DFT results

## amorphous SiO2 surface bearing 4.1 OH groups per nm², reaction O-[C4H12NSi]* + Mo(NtBu)2(NMe2)2 → O-Mo(NtBu)2(NMe2)* + [C4H12NSi]NMe2 (Mo(NtBu)2(NMe2)2 = bis(tert-butylimido)bis(dimethylamido)molybdenum) at a full inhibitor layer of bis(dimethylamino)dimethylsilane (bound by SiMe2(NMe2)2 + H* → SiC4H12N* + C2H7N; 2.1 per nm²), less one molecule per cell,, 1.45 nm² cell, gas at 10 Pa
transition-state theory on rev-vdW-DF2//r²SCAN+rVV10 results
remark: not checked against measurements; one patch of a glass that a learned potential made; the reference layer relaxed to a lower form; the slab has a lower form; with estimated vibrations
log10[k(250 °C)/s⁻¹] for the adsorbed precursor state reacting: -8.8